amorphous InGaO_x (In/Ga = 3/1), O atom (bonded to 4 In; 2.58 Å from the defect) at interstitial H (charge +1; as a hydroxyl; nearest metals Ga at 2.4 Å, In at 2.5 Å, Ga at 2.5 Å, In at 2.5 Å and In at 2.6 Å) by r²SCAN (remark: such values missed their lab check; a learned potential made the glass; the structure isn't a minimum in HSE06) → C_Q(¹⁷O) -2.61 MHz, EFG asymmetry parameter η 0.59
Nb₂N (P-31m, no. 162), diffusion of interstitial Cu by RPBE on r²SCAN geometries (remark: not checked against measurements) → migration barrier within the (001) plane 1.30 eV, upper bound on the 3D migration barrier 2.60 eV, formation energy of the highest transition state for Cu migration, referenced to bulk Cu 5.44 eV
bare ruthenium(0001), reaction C3H7O* → C3H6 + O* + H* at a full inhibitor layer of isopropanol (bound by iPrOH → C3H7O* + ½ H2; 3.8 per nm²), supercell area of 1.57 nm² by rev-vdW-DF2//r²SCAN+rVV10 (remark: r2SCAN+rVV10 missed its lab check on layers' densities and losses; other bonds change too; the products may lie far above their lowest places) → ΔEr (products adsorbed on the surface) 0.04 eV
rock salt Al0.67Sc0.33N with P on 8.33% of the anion sites, unstressed, disorder represented by a single Al₃₂Sc₁₆P₄N₄₄ quasirandom cell by r²SCAN (remark: the same calculation in r2SCAN+rVV10 missed its lab check) → energy referenced to the wurtzite polymorph 259.4 meV per formula unit